r²SCAN run on NiSn6Bi (No. 12) finished: ΔHf = 0.09 eV atom⁻¹
r²SCAN run on Ba7AgAu4 (No. 8) finished: ΔHf = -0.56 eV atom⁻¹
r2SCAN+rVV10 run on Rb2Pu2ZrTe6 (No. 12) finished: ΔHf = -1.31 eV atom⁻¹
r2SCAN+U run on BaCo(PO4)2 (No. 12) finished: ΔHf = -2.34 eV atom⁻¹
r2SCAN+rVV10 run on Au3Sn2Te2 (No. 12) finished: ΔHf = -0.03 eV atom⁻¹
r2SCAN+rVV10 run on CsTl5Bi2 (No. 71) finished: ΔHf = -0.12 eV atom⁻¹
r²SCAN run on FrClF3 (I4/mmm) finished: ΔHf = -1.63 eV atom⁻¹
r²SCAN run on YPd8Ag2 (No. 12) finished: ΔHf = -0.34 eV atom⁻¹
r²SCAN run on Ni2Pt3Cu3 (Immm) finished: ΔHf = -0.11 eV atom⁻¹
r2SCAN+U+rVV10 run on Cs2CrCl2F4 (I4/mmm) finished: ΔHf = -2.57 eV atom⁻¹
r2SCAN+U run on NaAg2UCl8 (No. 2) finished: ΔHf = -1.45 eV atom⁻¹
r²SCAN run on IrCdTlH6 (No. 149) finished: ΔHf = -0.06 eV atom⁻¹
r²SCAN run on AgInTeS4 (No. 74) finished: ΔHf = -0.29 eV atom⁻¹
r²SCAN run on Sr3Zn2Sn3 (No. 63) finished: ΔHf = -0.61 eV atom⁻¹
r²SCAN run on Tl3ReClF6 (P4/mbm) finished: ΔHf = -2.03 eV atom⁻¹
r²SCAN run on Y3Pd3InAl2 (Amm2) finished: ΔHf = -0.90 eV atom⁻¹